First-principles data

Formula; Symmetry; Case; Method; Remark; Substitutional energy [eV]
Ta₃RuSe₈; Cm, no. 8; arsenic on the selenium site (As_Se) (site 2 of 4), 1 out of 16; r2SCAN; doubtful: it includes the strain energy of another functional's geometry; 1.64